Calculations on zinc blende GaN with Lu on 41.7% of the cation sites (stress-free, one quasi-random Ga28Lu20N48 cell) with r2SCAN+rVV10 yield an average effective coordination number of Ga of 4.0, a mean interatomic distance from Ga to its bonded neighbors of 1.977 Å, an average effective coordination number of Lu of 4.0, a mean interatomic distance from Lu to its bonded neighbors of 2.168 Å, an average effective coordination number of N of 3.8 and a mean interatomic distance from N to its bonded neighbors of 2.034 Å.

Calculations on the reaction HfCl4 → HfCl3* + Cl* at a full inhibitor layer of ethanol (bound by EtOH + OH* → C2H5O* + H2O; 5.9 per nm²), less one molecule per cell, on amorphous HfO2 film surface with an areal OH density of 6.7/nm² (surface cell area 1.19 nm²) with r2SCAN+rVV10 (remark: one patch of a glass that a learned potential made) yield a shorter of the two reacting Hf-O distances at the TS of 2.14 Å, a longer of the two Hf-O distances involved in the reaction at the transition state of 2.22 Å, a shorter of the two reacting Cl-Hf distances at the TS of 2.56 Å and a longer of the two Cl-Hf distances involved in the reaction at the transition state of 3.15 Å.